Computed values

Calculations on the ligand transfer F* + Zn(CH3)2 → CH3* + ZnF(CH3), which hands CH3 to a top Si atom (originally bonded to 3 O and 1 F) on amorphous SiO₂ with 4.1 F/nm² (simulation cell with a 1.45 nm² cross-section parallel to the surface) with RPBE//r2SCAN+rVV10 (remark: not checked against measurements; one patch of a glass that a learned potential made; the surface is metastable, as it has a lower form) yield an adsorption energy before reaction (negative if bound) of 0.33 eV, a reaction energy (from the separated reactants to the separated products) of 0.22 eV, a reaction energy (from the separated reactants to the adsorbed products, before desorption) of 0.32 eV and a desorption energy of the gaseous product of -0.10 eV.

With rev-vdW-DF2//r2SCAN+rVV10, we obtain for the reaction CoCp2 → Co(C5H5)* + C5H5* (dissociative adsorption) on bare Si(100), with buckled dimers (p(2×2)) (1.18 nm² cell) (remark: not checked against measurements) an adsorption energy before reaction (negative if bound) of -2.15 eV and a reaction energy (from the separated reactants to the product, at the best site found) of -2.95 eV.